RPA@PBEsol run on CrPt4V3 in I4/mmm, #139 (remark: doubtful: it includes the strain energy of another functional's geometry) finished: energy of mixing from VPt and CrPt in the P4/mmm structure = 1.965 meV/atom